formula; symmetry; method; result
C26H24Cl2CoN4O8; P-1, triclinic; r2SCAN+rVV10; ΔEf -0.33 eV per atom
Nb2MgSr3O9; P-3m1, trigonal; r2SCAN shifted to the HSE06 gap; "refractive index perpendicular to the c axis at 589 nm 2.10; refractive index nc at 589 nm 2.08"
NiIr; R-3m; DFT (r2SCAN); average interband ε₂ between 800 and 2500 nm 81
BaZn2AlSn; I4mm; DFT (r2SCAN); "dNN(Zn–Al) 2.64 angstrom; dNN(Zn–Sn) 2.78 angstrom; dNN(Ba–Zn) 3.52 angstrom"
Pd5GeP; P4/mmm, tetragonal; DFT (r2SCAN); "reflectance at 450 nm 58 %; reflectance at 550 nm 61 %; reflectance at 633 nm 61 %; reflectance at 650 nm 60 %"
InZnYCa; F-43m, cubic; DFT (r2SCAN); B0 51 GPa
WSr3O6; R-3, rhombohedral; DFT (r2SCAN); "slope of Eg versus pressure 17.3 meV/GPa; theoretical band gap volume deformation potential -1.78 eV; theoretical aV (lowest direct gap) -1.78 eV; bulk modulus (K) 103 GPa"
AlGa2BaGe; Imm2, orthorhombic; DFT (r2SCAN); DOS at the Fermi level 0.26 per eV per atom
AuPdZrSc; Pmm2, orthorhombic; DFT (r2SCAN); "partial DOS of Sc 3d states at EF per eV and Sc atom 0.77; partial DOS of Zr 4d states at EF per eV and Zr atom 1.10; partial DOS of Pd 4d states at EF per eV and Pd atom 0.21; partial DOS of Au 5d states at EF per eV and Au atom 0.10"
Ca3AuZn2; P4/mmm; DFT (r2SCAN); "ε2^inter(0.5 eV) 56; ε2^inter(0.75 eV) 20; ε2^inter(1 eV) 9.3; ε2^inter(1.25 eV) 5.8; ε2^inter(1.5 eV) 4.3; ε2^inter(2 eV) 3.5"
PuMnGe; P63/mmc; DFT (r2SCAN); "saturation magnetization 0.27 T; spin polarization ratio at the Fermi level 65 %"
C6H8N2O4; P21/c; r2SCAN+rVV10; average electron effective mass 7.20 mₑ
C7H4N2O2S2; P21/c, monoclinic; r2SCAN+rVV10; average electron effective mass 14.00 mₑ
Pb3(B3O7)(NO3); Pnma; DFT (r2SCAN); "conduction-band effective mass along b 2.0 mₑ; me* along c 9.6 mₑ; electron m* (∥ a) 42 mₑ"
Tl3Se2S; Immm, orthorhombic; r2SCAN+rVV10; normalized first moment of the occupied S 3p projected density of states about EF -2.85 eV
Cs2CrIF6; I4/mmm; r2SCAN+U; ΔEf -2.59 eV per atom